First-principles data

r2SCAN+rVV10 gives the reaction InCH3(g) + H* → InH(CH3)* (insertion in a surface bond) at a surface P atom on H-covered 2×2 In0.5Ga0.5P(001) surface (one hydrogen atom per dimer, 1.28 nm² surface cell) (remark: one random arrangement of the alloy) a length of the newly formed In-P bond in the product of 2.62 Å and a length of the newly formed In-H bond in the product of 1.71 Å.